First-principles data

crystal	space group	case	theory	EA [eV]
MgTe	F-43m	(110) surface, 6.9 Å film	GGA-PBE	3.35